Computed values

[r2SCAN meta-GGA] PdAuIn₄ [No. 123]: plasma frequency = 7.42 eV, rms Fermi velocity = 12.2 ×10⁵ m/s, resistivity times mean free path = 11.2 ×10⁻¹⁶ Ω m², lowest plasma frequency = 7.12 eV, highest plasma frequency = 7.56 eV, resistivity times mean free path along best axis = 10.7 ×10⁻¹⁶ Ω m²
[HSE06 hybrid DFT] ZnAlPS [R3m]: theoretical band gap = 3.00 eV
[r2SCAN meta-GGA] SiS2 [Pna21]: elastic constant (C11) = 71.5 GPa, elastic constant (C12) = 23.2 GPa, elastic constant (C13) = 4.3 GPa, elastic constant (C22) = 35.1 GPa, elastic constant (C23) = 12.8 GPa, elastic constant (C33) = 88.1 GPa
[r2SCAN meta-GGA] Sc₃Zr₃NiTe₂ [No. 189]: mean Bader basin volume (Sc) = 12.4 Å³, mean Bader basin volume (Zr) = 21.1 Å³, mean Bader basin volume (Ni) = 25.4 Å³, mean Bader basin volume (Te) = 32.0 Å³
[r2SCAN meta-GGA] RhSi₃P₃ [No. 1]: hole mass (at 22° from [110]) = 0.12 m_e, hole mass (at 24° from the normal to the ab plane) = 0.52 m_e, hole mass (at 17° from [1−1−1]) = 4.1 m_e
[r2SCAN meta-GGA] La4CO2S [P2/m]: plasma frequency = 4.08 eV, rms Fermi velocity = 6.12 ×10⁵ m/s, resistivity times mean free path = 19.1 ×10⁻¹⁶ Ω m², lowest plasma frequency = 3.75 eV, highest plasma frequency = 4.43 eV, resistivity times mean free path along best axis = 16.5 ×10⁻¹⁶ Ω m²
[r2SCAN+rVV10] Tl2NbO3F [I4mm]: mean Bader charge (Tl) = 0.80 e, mean Bader charge (Nb) = 2.86 e, mean Bader charge (O) = -1.21 e, mean Bader charge (F) = -0.83 e
[r2SCAN + SOC] RbH₂PO₄ [No. 122]: r2SCAN gap with the coupling = 6.20 eV
[r2SCAN meta-GGA] TbCu₂Ge₂ [No. 139]: field gradient Vzz (Cu) = -0.92 ×10²¹ V/m², field gradient's asymmetry (Cu) = 0.00, quadrupole coupling size (Cu) = 4.91 MHz, highest NQR line (Cu) = 2.46 MHz, field gradient Vzz (Ge) = 5.75 ×10²¹ V/m², field gradient's asymmetry (Ge) = 0.00
[r2SCAN meta-GGA] RbCuTiSe₂S [No. 63]: mean Bader charge (Rb) = 0.82 e, mean Bader charge (Cu) = 0.44 e, mean Bader charge (Ti) = 1.77 e, mean Bader charge (Se) = -0.98 e, mean Bader charge (S) = -1.06 e
[r2SCAN meta-GGA] Pd15GaBi4 [P4/mmm]: mean Bader charge (Pd) = -0.22 e, mean Bader charge (Ga) = 0.65 e, mean Bader charge (Bi) = 0.67 e
[r2SCAN meta-GGA] Fe₂CoRh₈ [No. 12]: plasma frequency = 2.73 eV, rms Fermi velocity = 1.97 ×10⁵ m/s, resistivity times mean free path = 14.4 ×10⁻¹⁶ Ω m², lowest plasma frequency = 2.35 eV, highest plasma frequency = 2.94 eV, resistivity times mean free path along best axis = 12.3 ×10⁻¹⁶ Ω m²